SnNi4Sc (space group F-43m) (compare: elements) was studied in DFT (LDA), where its computed band gap in LDA equals 0.00 eV.
Within DFT (r2SCAN), InYO3(11-20) surface (space group P63cm) is found to have a surface energy of 1.0 J/m².
V2LaCP2(001) surface (space group P4/mmm) was studied in DFT (r2SCAN), where its surface energy equals 1.1 J/m².
Within DFT (r2SCAN), CsRh2Al9 (space group P6/mmm) is found to have a bulk modulus of 78 GPa.
Within DFT (r2SCAN), NiZr2Si4SbTe (space group Cmmm) is found to have a net moment of 0.0 μB per atom.
Mn2Te3O9 (space group P212121) was studied in DFT (r2SCAN), where its density equals 5.63 g/cm³, its energy above competing phases equals 34 meV/atom and its cohesive energy equals 4.18 eV/atom.
TaCs4AsS3 (space group P-1) was studied in HSE06+D3, where its computed least direct gap equals 2.75 eV, its computed band gap with spin-orbit coupling equals 2.65 eV, its density equals 4.51 g/cm³ and its energy above competing phases equals 73 meV/atom.
Within r2SCAN+rVV10, Zn13K2Se14 (space group P-4m2) is found to have a volume of 23 Å³ per atom.